Computed values

At the DD-PBE0 on HSE06 geometries level, the carbon–silicon complex (C_Al–Si_Al) in alpha-Al₂O₃ (charge +1, spin 1/2, about C3 symmetry, nucleus: Al with 6 O at 1.80 to 2.14 Å, 3.12 Å from the atom with the most spin, mean of 3 alike) shows an e²qQ/h of ²⁷Al of 6.64 MHz and a spin-up minus spin-down electron count in the atom's Voronoi cell of 0.007 electrons.

At the HSE06 hybrid DFT level, a potassium atom occupying an aluminum lattice site (K_Al) in AlN (charge -1, spin 1/2, about Cs symmetry, nucleus: Al with 4 N at 1.88 to 1.91 Å, 3.19 Å from the atom with the most spin) shows an e²qQ/h of ²⁷Al of 2.53 MHz, an asymmetry of the EFG tensor of 0.40 and a spin-up minus spin-down electron count in the atom's Voronoi cell of -0.001 electrons.